Computed values

Task: estimate the PBEsol result for TiZr3O8 (Pm) (remark: doubtful: the cell and its end members may not have kept one structure).
Answer: energy relative to the composition-weighted average of TiO2 and ZrO2 in their Pnma forms 24.28 meV atom⁻¹